DFT results

[PBEsol] manganese cobalt copper nitride MnCo2CuN in P2/m, #10, chromium-for-copper substitution, site fraction 1/6 (remark: doubtful): electronic density of states near the Fermi level (within about 0.4 eV) = 0.942 states/eV per atom, spin polarization near EF = -22.33 %, total spin moment per cell = 19.53 μB, largest on-site spin moment = 2.273 μB
[vdW-DF2] double perovskite In2MnNiO6(010), 5.3 Å thick film: CBM depth below vacuum = 5.67 eV
[r²SCAN] Ag1 Ba1 O6 Sb1 Sr1 in I-4, #82: Debye temperature (elastic) = 360.9 K
[PBEsol] barium indium oxide Ba2In2O5 in Pmm2, #25, cadmium-for-indium substitution (6-fold site), 12.5% Cd-doped (remark: doubtful): total spin moment per cell = 0.104 μB, largest on-site spin moment = 0.015 μB
[HISS] Zr3NbC2N2 in P-6m2, (11-20) surface, 4.8 Å film: electronic density of states near the Fermi level (within about 0.2 eV) = 0.510 states/eV per atom
[PBEsol] ruthenium iridium oxide RuIrO4 in I41md, #109: atomic volume = 10.4 Å³/atom
[PBEsol] As1 C2 In1 Ta4 in P-6m2, #187, silicon-for-arsenic substitution, site fraction 1/4: ΔE_sub = 0.27 eV
[r²SCAN] Mn3Fe4 in R3m, Ru substituting for Fe (site 1 of 4), 25% Ru (remark: not the ground state; doubtful): spin polarization near EF = -0.82 %, total spin moment per cell = 11.51 μB, largest on-site spin moment = 3.577 μB
[rMS-RPBEl] Y4Ag3Ga in R-3m: electronic density of states near the Fermi level (within about 0.4 eV) = 0.737 states/eV per atom
[MACE-MPA-0 (machine-learned potential)] As2 In3 P1(10-10) in P-3m1, #164, 13.7 Å thick film: γ_surf = 0.48 J m-2
[HISS] C3 N5 Ti8 in P-1, #2, neutral nitrogen vacancy (site 1 of 3), cell size N_atoms = 32: electronic density of states near the Fermi level (within about 0.4 eV) = 0.252 states/eV per atom
[rigid-ion Morse (force field)] barium calcium oxide Ba5CaO6 in C2/m, #12: Debye temperature (elastic) = 290.2 K